Simulation summary

Task: estimate the DFT (PBE) result for Y₂Pt₂In (P4/mbm, tetragonal).
Answer: shear modulus 36 GPa and Young's modulus 95 GPa

Q: What does DFT (r2SCAN) give for LuFe₂Si₂ (I4/mmm, tetragonal)?
A: The formation energy from the elements is -0.56 eV atom⁻¹.

Task: estimate the HSE06, on r2SCAN+rVV10's cells result for KScS₂ (R3̄m, rhombohedral).
Answer: strain-induced change in E_g (HSE06, 1% in-plane tension) 77 meV

Task: estimate the DFT (PBE) result for LaAuTe (P63/mmc).
Answer: density 9.05 g cm⁻³, ΔE vs. competing phases 180 meV/atom, crystal binding energy relative to isolated atoms 4.25 eV atom⁻¹ and DOS at E_F 0.12 per eV per atom